r²SCAN+rVV10 run on SrMnGaP (space group P4/nmm) finished: Re(ε) at 633 nm = -3.2, Im(ε) at 633 nm = 6.6